First-principles data

B3LYP-D4/C-PCM predicts that the first intermediate species in the splitting of the Si–Ge linkage of SiH2(GeH3)–GeH3 (a molecular cluster model of SiGe) by HF attack in water (6 further explicit waters, etchant at 1 mol/L, associative path; at this point: adduct) has a length of the Si–Ge bond to the leaving group of 2.508 angstrom, a new Si–F bond length of 1.950 angstrom and a ∠(new ligand–central atom–leaving group) of 176 degrees.
B3LYP-D4/C-PCM gives the second intermediate in the aqueous oxidation of the Si-Ge bond of Si(OH)3-GeH3 (a cluster model of SiGe) by H2O2 with F⁻ (3 further explicit waters, etchant at 1 mol/L, its parts already together, multistep oxidation; at this point: with the bond broken and a new group on the center) a length of the Si–Ge bond to the leaving group of 4.527 angstrom, a new Si–F bond length of 1.609 angstrom and a ∠(new ligand–central atom–leaving group) of 144 degrees.
B3LYP-D4/C-PCM predicts that the fourth transition state in the aqueous cleavage of the Si-Ge bond of SiH2(GeH3)-GeH3 (a cluster model of SiGe) by F⁻ (6 further explicit waters, etchant at 1 mol/L, associative path; at this point: H transfer) has a length of the Si–Ge bond to the leaving group of 4.295 angstrom and an abs(ν_imag) of 1283 cm-1.